First-principles data

When CsRbNaAlH$_{6}$ (F$\bar{4}$3m) (-1% biaxial strain in the (001) plane) is calculated with PBEsol, the volume per atom is 14.4 Å3/atom.

We ran r²SCAN on HfNbRh$_{6}$ (P4/mmm) and found that its phonon-limited basal-plane resistivity at 300 K is 8.685 μΩ cm, its phonon resistivity ρ$_{ph}$ parallel to c at T = 300 K is 11.29 μΩ cm, its λ$_{ep}$ is 0.261 and its electronic mean free path ℓ at 300 K is 11.47 nm.

We ran AM05 on Ga$_{3}$AlPAs$_{3}$ (P3m1) (+2% biaxial strain in the (0001) plane) and found that its elastic strain energy is 8.606 meV atom⁻¹ and its average in-plane stress (tensile positive) is 3.132 GPa.

When Zn$_{4}$SSe$_{3}$ (R3m) is calculated with MGGAC, the computed E$_{g}$^dir is 2.656 eV.